First-principles data

ZrTa2C3 (space group #164), tungsten atom occupying a tantalum lattice site (W_{Ta}), site fraction 1/8 by PBE → density of states within about 0.4 eV of the Fermi level 0.309 states/eV per atom
In4Te3 (space group R-3m) by r2SCAN (remark: doubtful) → density of states within about 0.4 eV of the Fermi level 0.425 states/eV per atom
Si2GeC (space group #115) by GFN1-xTB (tight binding) → density of states within about 0.4 eV of the Fermi level 0.111 states/eV per atom, shear modulus (Hill average) 65.81 GPa, Young's modulus (Hill average) 168.0 GPa, Poisson's ratio (Hill average) 0.276, longitudinal speed of sound in a polycrystal 7.707 km/s, transverse speed of sound in a polycrystal 4.285 km/s
InSbSe3, neutral selenium on the antimony site (Se_{Sb}) in a sheet, 20-atom supercell by LDA (remark: doubtful) → density of states within about 0.4 eV of the Fermi level 0.181 states/eV per atom
Fe2Co3 (space group #139), neutral vacancy on the cobalt sublattice (V_{Co}) (14-fold site), 25-atom supercell by PBE → density of states within about 0.4 eV of the Fermi level 0.772 states/eV per atom, spin polarisation near the Fermi level -58.49 %, net spin moment of the cell 50.97 μB, largest spin moment on one atom 2.774 μB
WMoCuAl5 (space group #123), neutral vacancy on the copper sublattice (V_{Cu}), 32-atom supercell by PBE → density of states within about 0.4 eV of the Fermi level 0.189 states/eV per atom
fcc Pt by WC (remark: doubtful) → density of states within about 0.4 eV of the Fermi level 1.491 states/eV per atom
InAg3 (space group #139) by revPBE → density of states within about 0.4 eV of the Fermi level 0.311 states/eV per atom
Hf4C3N (space group #221), neutral vacancy on the nitrogen sublattice (V_{N}), 32-atom supercell by PBEsol → density of states within about 0.4 eV of the Fermi level 0.212 states/eV per atom
PbGe9 (space group #8) by r2SCAN → density of states within about 0.4 eV of the Fermi level 0.076 states/eV per atom
TiTa2N3 (space group #139) by PBEsol → density of states within about 0.4 eV of the Fermi level 0.416 states/eV per atom
L12 NbZn3, cadmium atom occupying a zinc lattice site (Cd_{Zn}), site fraction 1/24 by r2SCAN → density of states within about 0.4 eV of the Fermi level 0.338 states/eV per atom